r2SCAN+rVV10 gives the reaction H2(g) + F* → H* + HF(g) (exchange with a surface group; the two bonds swap partners) at a surface Si atom on Si(001) surface with a 2×1 surface unit cell and F termination (2.36 nm² cell) a zero-point correction to the activation barrier (from the adsorbed state) of 0.01 eV, a zero-point correction to the transition-state energy (relative to the separated reactants) of 0.08 eV, a zero-point correction to the adsorption energy before reaction of 0.07 eV and a zero-point correction to the reaction energy (from the separated reactants to the separated products) of 0.12 eV.